Simulation summary

Crystal, Symmetry, Case, Theory, Result, measured
Al2O3, No. 15, (10-1) slab, r2SCAN, surface energy 1.59 J m-2, Al2O3 (phase not stated): mean surface energy = 0.9 J/m²
Mn2ThU7N16, No. 99, -, r2SCAN, formation energy per atom -1.46 eV atom⁻¹, -